First-principles data

Formula	Space group	System	Theory	Remark	Result
β-Si$_3$N$_4$(0001) surface terminated with 6.0 NH$_2$ and 6.0 NH per nm²	-	band of the bend of NH bonded to two Si (mixed with the antisymmetric Si-N stretch of NH bonded to two Si; the 2nd highest in wavenumber of 3 such; one mode per cell) at the reacting site after the step N-H* + HfI4 → N-HfI3* + HI, supercell cross-section 1.5 nm²	PBEsol	such values missed their lab check in r2SCAN+rVV10; the product may have lower forms	band position (harmonic approximation) 1115 cm⁻¹
bare Mo(110)	-	band of the C-H stretch of CH3 bonded to two Mo and Pt (the highest in wavenumber of 3 such; one mode per cell) at the reacting site after the step Pt(MeCp)Me3 → Pt(MeCp)Me2* + Me*, 1.1 nm² cell	rev-vdW-DF2	such values missed their lab check in r2SCAN+rVV10; other bonds also changed, which the equation doesn't show; the product may have lower forms	band position (harmonic approximation) 2959 cm⁻¹
amorphous InGaZnO$_4$ surface model (OH coverage = 6.9 nm⁻²)	-	band of the Al-O stretch of OH bonded to Al and In (one mode per cell) at the reacting site before the step O-AlCl2* + H2O → O-AlCl(OH)* + HCl (earlier: AlCl3 monomer binds at O-H and loses Cl as HCl), supercell cross-section 1.2 nm²	rev-vdW-DF2	such values missed their lab check in r2SCAN+rVV10; one small patch, and a learned potential made the glass	band position (harmonic approximation) 667 cm⁻¹
hexagonal gallium(III) nitride	-	$\mathrm{S_{N}}$-$\mathrm{V_{N}}$ complex, charge +1, C1 symmetry, local vibrational mode: the 2nd highest of 3, in a phonon gap	r2SCAN	its lab check passed, but had no case like this	harmonic wavenumber ν̃ 387 cm⁻¹; vibrational frequency in the harmonic approximation with the defect's sulfur-32 replaced by sulfur-34 378 cm⁻¹
H/Si(110) (H-capped everywhere but the reacting site)	-	band of the bend of SiH bonded to Ge and two Si (2 modes per cell) beside the reacting site before the step GeH4(g) → GeH3* + H* (at two bonded surface atoms (bare Ge and bare Ge)), supercell cross-section 1.3 nm²	PBEsol	-	intensity-weighted mean harmonic frequency 583 cm⁻¹
clean (0001) surface of ruthenium	-	band of the symmetric C-H stretch of CH3 bonded to O (one mode per cell) at the reacting site before the step OMe* → H2C=O* + H* (earlier: OMe is adsorbed alone), supercell cross-section 1.0 nm²	rev-vdW-DF2	such values missed their lab check in r2SCAN+rVV10	band position (harmonic approximation) 2923 cm⁻¹
α-cristobalite SiO$_2$(101) surface with 4.9 single silanol groups per nm²	-	gain peak (mostly the O-H stretch of weakly hydrogen-bonded OH bonded to Si; the higher in wavenumber of 2 such) in the infrared difference spectrum (after less before, reacting groups only, field normal to the surface, 20 cm-1 line width) of the step O-H* + BCl3 → O-BCl2* + HCl, supercell cross-section 1.6 nm²	r2SCAN+rVV10	such values missed their lab check in r2SCAN+rVV10; the product may have lower forms	band position (harmonic approximation) 3750 cm⁻¹
H-terminated Ge(111) (one H per surface Ge atom)	-	band of the bend of GeH bonded to three Ge (8 modes per cell) at the reacting site after the step Ge-H* + MoO2Cl2 → Ge-MoO2Cl* + HCl, supercell cross-section 1.2 nm²	r2SCAN+rVV10	the product may have lower forms	intensity-weighted mean harmonic frequency 571 cm⁻¹; harmonic frequency with H replaced by D 408 cm⁻¹
zincblende gallium(III) arsenide	-	$\mathrm{As_{Ga}}$-$\mathrm{H_{i}}$ complex, charge -1, C3v symmetry, local vibrational mode: the 2nd highest of 2, a bend or wag of H across its bond to As, 2-fold degenerate	HSE06 at r2SCAN's lattice	-	vibrational wavenumber in the harmonic approximation using a cell with 64 sites and a single k point 772 cm⁻¹
amorphous HfO2 with 6.7 OH per nm²	-	band of the Hf-O stretch of OH bonded to Hf (2 modes per cell), 1.2 nm² cell	rev-vdW-DF2	such values missed their lab check in r2SCAN+rVV10; one small patch, and a learned potential made the glass	intensity-weighted mean harmonic frequency 544 cm⁻¹
cubic yttria	Ia$\bar{3}$, No. 206	$\mathrm{Si_{Y}}$-$\mathrm{O_{i}}$ complex, charge -1, C1 symmetry, local vibrational mode: the 3rd highest of 5 found about its light atoms, mainly a stretch of O-Si	RPBE at r2SCAN's lattice	its lab check passed, but had no case like this	harmonic wavenumber ν̃ 854 cm⁻¹
wurtzite ZnO	P63mc	Al on Zn's site next to Mg on Zn's site, charge +1, Cs symmetry, local vibrational mode: the highest of 9	HSE06 at r2SCAN's lattice	its lab check passed, but had no case like this	harmonic wavenumber ν̃ 700 cm⁻¹